DFT results

Compound & Symmetry & Method & Remark & Conduction-band effective mass [m₀] \\
\hline
Hg4C4PN7 & P1 & HSE06 & - & 0.75 \\
Be2Li3NaTe4 & Cm & PBEsol & - & 0.74 \\
AuSr2P & Fm-3m & PBEsol & - & 0.13 \\
SnGe5S2Te4 & Cm & r2SCAN & doubtful & 0.23 \\
HfCl2IBr & Pc & r2SCAN+rVV10 & doubtful & 2.11 \\
SnTiS4 & P3m1 & r2SCAN+rVV10 & - & 0.90 \\
BiScSe3 & P2_1/m & PBEsol & - & 0.54 \\
PbMg2GeAs4 & I-4 & mTASK & doubtful & 0.28 \\
Au6Fr2Se3S & Cm & PBEsol & doubtful & 0.31 \\
Hf2SnSiO8 & C2/m & PBEsol & - & 0.39 \\
NiC2N2SeS & Cm & rVV10 & doubtful & 1.27 \\
Hf2ZrPbO8 & I-4 & r2SCAN & - & 0.74 \\